First-principles data

Formula & Symmetry & Case & Functional & Calculated smallest direct gap [eV] \\
\hline
ordered Hf$_{0.5}$Zr$_{0.5}$S$_{2}$ & P2/m & 2D sheet, 3L & PBE+D3(BJ) & 0.997 \\
In$_{3}$P$_{2}$As(010) slab & Imm2 & d$_{slab}$ = 19.2 Å & PBE+D3(BJ) & 0.572 \\